Computed values

an isolated pair of neutral Ne and Hf atoms, lowest electronic state found, classical scattering by the repulsive part of the potential, by centre-of-mass energy / scalar-relativistic Hartree-Fock (remark: not checked against measurements) / momentum-transfer cross section (at 100 eV) 3.30 Å² / momentum-transfer cross section (at 300 eV) 1.94 Å² / momentum-transfer cross section (at 1000 eV) 1.02 Å² / momentum-transfer cross section (at 3000 eV) 0.504 Å²
isolated P⁰–Cl⁰ atom pair, energies in the center-of-mass system, classical scattering by the repulsive branch of the lowest state identified / scalar-relativistic MP2 (remark: not checked against measurements) / momentum-transfer cross section (at 100 eV) 3.23 Å² / momentum-transfer cross section (at 300 eV) 1.77 Å² / momentum-transfer cross section (at 1000 eV) 0.772 Å² / momentum-transfer cross section (at 3000 eV) 0.326 Å²
isolated Cr⁰–Au⁰ atom pair, energies in the center-of-mass system, classical scattering by the repulsive branch of the lowest state identified / scalar-relativistic r²SCAN (remark: not checked against measurements) / momentum-transfer cross section (at 100 eV) 4.38 Å² / momentum-transfer cross section (at 300 eV) 2.78 Å² / momentum-transfer cross section (at 1000 eV) 1.59 Å² / momentum-transfer cross section (at 3000 eV) 0.869 Å²
isolated Cu⁰–Cd⁰ atom pair, energies in the center-of-mass system, classical scattering by the repulsive branch of the lowest state identified / scalar-relativistic MP2 (remark: not checked against measurements) / momentum-transfer cross section (at 100 eV) 4.37 Å² / momentum-transfer cross section (at 300 eV) 2.75 Å²
isolated Kr⁰–Xe⁰ atom pair, energies in the center-of-mass system, classical scattering by the repulsive branch of the lowest state identified / scalar-relativistic MP2 (remark: the same calculation in r2SCAN missed its lab check on noble gases' repulsion below 80 eV) / momentum-transfer cross section (at 100 eV) 6.02 Å² / momentum-transfer cross section (at 300 eV) 3.53 Å²
isolated K⁰–Rb⁰ atom pair, energies in the center-of-mass system, classical scattering by the repulsive branch of the lowest state identified / scalar-relativistic ωB97M-V (remark: not checked against measurements) / momentum-transfer cross section (at 100 eV) 4.62 Å² / momentum-transfer cross section (at 300 eV) 2.59 Å² / momentum-transfer cross section (at 1000 eV) 1.22 Å² / momentum-transfer cross section (at 3000 eV) 0.585 Å²
isolated B⁰–Hg⁰ atom pair, energies in the center-of-mass system, classical scattering by the repulsive branch of the lowest state identified / scalar-relativistic Hartree-Fock (remark: not checked against measurements) / momentum-transfer cross section (at 100 eV) 2.75 Å² / momentum-transfer cross section (at 300 eV) 1.60 Å² / momentum-transfer cross section (at 1000 eV) 0.773 Å² / momentum-transfer cross section (at 3000 eV) 0.349 Å²
isolated Ar⁰–In⁰ atom pair, energies in the center-of-mass system, classical scattering by the repulsive branch of the lowest state identified / scalar-relativistic MP2 (remark: not checked against measurements) / momentum-transfer cross section (at 100 eV) 4.43 Å² / momentum-transfer cross section (at 300 eV) 2.59 Å² / momentum-transfer cross section (at 1000 eV) 1.36 Å² / momentum-transfer cross section (at 3000 eV) 0.667 Å²